{"formula": "Sc8CoIr", "sg": "P-1", "xc": "PBEsol", "D(E) averaged from about 0.4 eV below to about 0.4 eV above EF [states/eV per atom]": 1.153, "G_VRH [GPa]": 27.57, "E_Hill [GPa]": 72.90, "max. Γ phonon freq. (computed cell) [1/cm]": 259.6, "alloy formation enthalpy from the I4/m parent compounds Sc4Co and Sc4Ir [meV atom⁻¹]": -0.964, "isotropic Poisson ratio (VRH)": 0.322}
{"formula": "K2AuBr2Cl2", "sg": "Cmmm", "xc": "PBEsol", "remark": "doubtful: a missing or small moment may come from starting with too little spin, or none", "D(E) averaged from about 0.4 eV below to about 0.4 eV above EF [states/eV per atom]": 0.311}
{"formula": "Sn4SeS5", "sg": "Pm", "xc": "rVV10", "D(E) averaged from about 0.4 eV below to about 0.4 eV above EF [states/eV per atom]": 0.431, "max. Γ phonon freq. (computed cell) [1/cm]": 258.4, "alloy formation enthalpy from the R-3m parent compounds Sn2Se3 and Sn2S3 [meV atom⁻¹]": -1.218}
{"formula": "Ta4V4AlSn3", "sg": "P2/m", "xc": "PBEsol", "D(E) averaged from about 0.4 eV below to about 0.4 eV above EF [states/eV per atom]": 0.848, "G_VRH [GPa]": 79.24, "E_Hill [GPa]": 206.9, "max. Γ phonon freq. (computed cell) [1/cm]": 457.5, "alloy formation enthalpy from the Imma parent compounds TaVSn and TaVAl [meV atom⁻¹]": -6.278, "isotropic Poisson ratio (VRH)": 0.306}